Calculated properties

AlH(CH₃)₂ adsorbed on the Al-terminated (110) face of Al₃Ta after preadsorption of 3.6 N(CH₃)₂ species per nm², cell cross-section 1.4 nm^2 | rev-vdW-DF2 | shortest bond from adsorbate Al to surface Al 2.63 Å | nearest-neighbour Al_ads–Ta_surf distance 2.83 Å | nearest-neighbour C_ads–Al_surf distance 2.21 Å | nearest-neighbour H_ads–Al_surf distance 1.74 Å | maximum Al–C bond distance in the adsorbate 2.23 Å | r(Al–H) within the adsorbate 1.81 Å
Al(N(CH3)2)3 adsorbed on Al-terminated D023-ZrAl3(110) | rev-vdW-DF2 | shortest bond from adsorbate Al to surface Al 2.86 Å | nearest-neighbour Al_ads–Zr_surf distance 3.03 Å | nearest-neighbour N_ads–Al_surf distance 2.01 Å | maximum Al–N bond distance in the adsorbate 2.05 Å | maximum C–N bond distance in the adsorbate 1.49 Å